First-principles data

* GeSi11 [Cm], -1.6% biaxial strain in the (001) plane: DFT (LDA) average volume per atom 19.3 Å^3/atom
* Al2 In1 O6 Sc1 [I-42m, tetragonal]: DFT-PBEsol ΔEf -2.67 eV atom⁻¹